Within r2SCAN, Al3 Ti2 Zr3 [#193] is found to have an E_form of -0.41 eV atom⁻¹.
Within the study of a defect (r2SCAN, along one configuration coordinate), a scandium atom occupying a hafnium lattice site (ScHf) in monoclinic HfO₂ is found to have a total Huang-Rhys (HR) factor of the defect centre of 21.3 and a room-temperature linewidth of the acceptor emission band of 0.633 eV.
YIn(BO3)2 [R-3] was studied in HSE06, where its min[E_CB2(k) − E_CB1(k)] for k near the CBM (HSE06, up to 5 eV) equals 2.14 eV.
MgHfCo4 [F-43m] was studied in r2SCAN, where its site magnetic moment (max.) equals 1.64 μ_B, its μ0M equals 0.79 T, its abs(P(EF)) equals 62 % and its ferromagnetic stabilization energy relative to the lowest competing magnetic order equals 63 meV per magnetic atom.
Ag1 Ba2 Te4 [#115] was studied in r2SCAN, where its E_form equals -1.23 eV atom⁻¹.
rock-salt PbSe [Fm-3m] was studied in HSE06 with spin-orbit coupling, where its HSE06 direct–fundamental gap difference including SOC equals 0.00 eV and its decrease in the HSE06 bandgap on including SOC equals 0.57 eV.
O6 Sn1 Ti2 [#136] was studied in r2SCAN, where its hole self-trapping energy equals 0.19 eV and its depth of the hole polaron level equals 1.18 eV.
Within r2SCAN, Nb3 W5 [#166] is found to have a total magnetic moment per atom of 0.00 Bohr magnetons per atom.
Ca at infinite dilution in Ga1 Ru4 Zr3 [#123] was studied in PBEsol, where its calcium heat of solution equals 0.78 eV, its Ca dissolution enthalpy under solute-saturated conditions equals 0.96 eV and its volume change per Ca solute atom equals 8.4 Å³.
C3 Ta1 Ti5 [#12] was studied in r2SCAN, where its theoretical Eg equals 0.00 eV.
Zr2V3Si4 [Pnma] (no spin) was studied in r2SCAN, where its volume per atom equals 14.9 A^3/atom.
N1 Ta1 Zr1 (210) [#129] was studied in PBEsol, where its vacuum work function equals 3.43 eV.
Within r2SCAN+U, the (02-21) surface of Cu3Co3Te2O12 [R-3] (on: cation) (remark: with the H2O split) is found to have a ΔE_ads(H₂O) at a metal/metalloid cation site of -2.01 eV.
Within r2SCAN, SrNiGa3 [I4mm] is found to have a theoretical Eg of 0.00 eV.
Within r2SCAN+rVV10, Cl6 Ir1 Ni1 [#163] is found to have an energy cost of exfoliation per unit area (ΔE_exf) of 16.5 meV/Å².
Within r2SCAN+rVV10, Ca1 Cd2 S1 Se2 [#36] is found to have a G of 9 GPa and a modulus of elasticity of 26 GPa.
Within r2SCAN, Cd2 In1 Li1 Se4 [#8] (remark: no self-trapped carrier was found) is found to have a hole self-trapping energy of 0.00 eV.
Within r2SCAN, Ir3 Y5 (321) [#130] is found to have a specific surface energy of 1.24 J m-2.
Na₂Ni(C₃H₂O₃N₃)₄·6H₂O [#2] was studied in HSE06, where its theoretical minimum direct band gap equals 5.36 eV.
ordered Zr₀.₅Ti₀.₅As [#186] was studied in r2SCAN, where its volume per atom equals 18.9 A^3/atom.
Measurements on TiO2 (Pbca) find a density of 4.1 g/cm³ (brookite). Measurements on TiO2 (phase not stated) find a cohesive energy of 6.47 eV per atom. Within r2SCAN, brookite TiO₂ [#61] is found to have a density of 4.12 g cm⁻³, a formation energy with respect to competing phases of -146 meV per atom and a cohesive energy of 6.78 eV atom⁻¹.
Al2 C1 S1 [#166] was studied in r2SCAN+rVV10, where its density equals 2.65 g cm⁻³, its formation energy with respect to competing phases equals -27 meV per atom and its cohesive energy equals 5.30 eV atom⁻¹.
Within the study of a defect (r2SCAN, against HSE06's band edges), Mn on B's site in zinc-blende BP [F-43m] is found to have a mid-gap defect formation energy in the most favourable chemical-potential limit of 3.14 eV.
Within r2SCAN+rVV10, the (001) surface of AgIn3P2Te2 [P-4m2] is found to have an EA (semi-local DFT) of 4.45 eV and an ionisation energy I at the semilocal level of 4.78 eV.
Mn3 Ta1 [#156] was studied in PBEsol, where its density equals 11.67 g cm⁻³, its formation energy with respect to competing phases equals 21 meV per atom and its density of states at the Fermi level equals 1.40 per eV per atom.
Li1 S2 Sm1 (0001) [#166] was studied in r2SCAN, where its specific surface energy equals 0.34 J m-2.
Within r2SCAN, iron at an interstitial site (Feᵢ) in Hg1 O3 Zn2 [#43] is found to have an excess volume of the cell with one added Fe atom over the pristine cell of 20.5 Å³ and a change in total magnetization of the cell upon insertion of one Fe atom of 4.19 μ_B.
Within r2SCAN, In1 Nd1 Zn1 [#194] is found to have an E_form of -0.56 eV atom⁻¹.
Within r2SCAN+rVV10, In36 Mn1 Se17 Te18 [#156] is found to have a density of 5.65 g cm⁻³, a formation energy with respect to competing phases of 48 meV per atom, a cohesive energy of 3.12 eV atom⁻¹ and a density of states at the Fermi level of 0.00 per eV per atom.
Ni12 Pt2 Si7 [#174] was studied in r2SCAN, where its G equals 66 GPa and its modulus of elasticity equals 180 GPa.
Within r2SCAN+rVV10, Cu1 Sb1 Te1 (101) [#12] is found to have a vacuum work function of 4.78 eV.
Within r2SCAN, Cu4 Hf1 Te4 [#215] is found to have a total magnetic moment per atom of 0.00 Bohr magnetons per atom.